First-principles data

Formula  Symmetry  System  Theory  Remark  Result
CuAu-ordered copper indium diselenide  -  -2% biaxial strain parallel to (001)  DFT-r2SCAN  -  E_strained − E_unstrained 4.150 meV atom⁻¹; average in-plane stress (tensile positive) -1.371 GPa
KLiN2Sn  P-4m2  +0.5% biaxial strain parallel to (100)  PET-OMat-S (machine-learned potential)  -  E_strained − E_unstrained 0.305 meV atom⁻¹; average in-plane stress (tensile positive) 0.546 GPa
O5PdSe2  C2/c  -2% biaxial strain parallel to (010)  rev-vdW-DF2  -  E_strained − E_unstrained 2.367 meV atom⁻¹; average in-plane stress (tensile positive) -1.094 GPa
C15 TaV2  Fd-3m  +1.5% uniaxial strain along [001], other dimensions held  DFT-PBE  -  E_strained − E_unstrained 2.501 meV atom⁻¹; axial stress under uniaxial loading (tensile positive) 3.693 GPa
Mg2Zn3O5  Imm2  -0.75% biaxial strain in the (001) plane  DFT-PBEsol  -  E_strained − E_unstrained 0.456 meV atom⁻¹; average in-plane stress (tensile positive) -0.750 GPa
NdZnSbO  P4/nmm  +0.75% biaxial strain in the (001) plane  MACE-MPA-0 (machine-learned potential)  -  E_strained − E_unstrained 0.943 meV atom⁻¹; average in-plane stress (tensile positive) 0.940 GPa
TlI  Fm-3m  -0.5% biaxial strain in the (001) plane  PET-OMat-S (machine-learned potential)  -  E_strained − E_unstrained 0.255 meV atom⁻¹; average in-plane stress (tensile positive) -0.183 GPa
K2NiF4-type Ba2S4Zr  -  +1% biaxial strain parallel to (001)  DFT-PBEsol  -  E_strained − E_unstrained 2.135 meV atom⁻¹; average in-plane stress (tensile positive) 1.275 GPa
HfMo2N3  C2/m  uniaxial strain ε = +0.8% along [010]  PET-OMat-S (machine-learned potential)  -  E_strained − E_unstrained 0.689 meV atom⁻¹; axial stress under uniaxial loading (tensile positive) 2.645 GPa
BaSrZr2O6  Cmcm  -0.8% biaxial strain in the (001) plane  DFT-PBE  -  E_strained − E_unstrained 1.805 meV atom⁻¹; average in-plane stress (tensile positive) -2.357 GPa
GaAlPAs  Pmm2  +0.5% biaxial strain in the (001) plane  DFT (LDA)  -  E_strained − E_unstrained 0.417 meV atom⁻¹; average in-plane stress (tensile positive) 0.619 GPa
ordered Si0.5Ge0.5  Cm  +2.4% biaxial strain parallel to (001)  Tersoff (force field)  -  E_strained − E_unstrained 12.52 meV atom⁻¹; average in-plane stress (tensile positive) 3.809 GPa
TaV2MoSe6  R3  +1.5% biaxial strain in the (0001) plane  SevenNet-0 (machine-learned potential)  -  E_strained − E_unstrained 1.836 meV atom⁻¹; average in-plane stress (tensile positive) 0.958 GPa
BiSbSeTe2  -  free-standing 2D crystal, biaxially strained in plane by -1.5%  DFT-PBEsol  -  E_strained − E_unstrained 3.992 meV atom⁻¹; mean in-plane 2D stress (positive = tensile) -1.296 N/m
SnSi7  R3m  -1% biaxial strain in the (0001) plane  GFN1-xTB (tight binding)  -  E_strained − E_unstrained 2.306 meV atom⁻¹; average in-plane stress (tensile positive) -1.603 GPa
BaPb2As2O8  P1  +2% biaxial strain in the (010) plane, other dimensions held  SevenNet-l3i5 (machine-learned potential)  -  E_strained − E_unstrained 4.485 meV atom⁻¹; average in-plane stress (tensile positive) 2.048 GPa
Ni3Ru3ScZr  P-4m2  uniaxial strain ε = -0.8% along [110]  PET-OMat-S (machine-learned potential)  -  E_strained − E_unstrained 0.555 meV atom⁻¹; axial stress under uniaxial loading (tensile positive) -1.567 GPa
InN7Sc6  R-3m  -1% biaxial strain parallel to (0001)  SevenNet-0 (machine-learned potential)  -  E_strained − E_unstrained 2.630 meV atom⁻¹; average in-plane stress (tensile positive) -3.629 GPa
8H-silicon carbide  -  (10-10) biaxial strain, ε∥ = +1.6%, ε⊥ = 0  EDIP (force field)  -  E_strained − E_unstrained 9.156 meV atom⁻¹; average in-plane stress (tensile positive) 8.672 GPa
Fe6NiPt  P4/mmm  (001) biaxial strain, ε∥ = +2%, ε⊥ = 0  EAM (force field)  doubtful: it relaxed to a cell whose proportions differ from the given one's by over 8%  E_strained − E_unstrained 11.59 meV atom⁻¹; average in-plane stress (tensile positive) 7.697 GPa
MgCd2SeTe2  Cm  +3% uniaxial strain along [010], other dimensions held  DFT-PBE  -  E_strained − E_unstrained 5.421 meV atom⁻¹; axial stress under uniaxial loading (tensile positive) 1.684 GPa
LuTaO4 (lutetium tantalate)  P2/c  +3% biaxial strain parallel to (001)  PET-OMAD-S (machine-learned potential)  -  E_strained − E_unstrained 12.53 meV atom⁻¹; average in-plane stress (tensile positive) 4.604 GPa
Bi2SeTe2  R-3m  -2% biaxial strain parallel to (0001)  PET-OMat-S+D3(BJ) (machine-learned potential)  -  E_strained − E_unstrained 3.970 meV atom⁻¹; average in-plane stress (tensile positive) -0.993 GPa
Mg2ZnCdO4  P-4m2  +2% uniaxial strain along [110]  PET-OMat-S (machine-learned potential)  -  E_strained − E_unstrained 1.069 meV atom⁻¹; axial stress under uniaxial loading (tensile positive) 1.283 GPa